{"formula": "TiIrPt2", "sg": "P4/mmm", "case": "Au substituting for Pt, 1 in 16", "xc": "DFT-r2SCAN", "substitution energy [eV]": 1.12}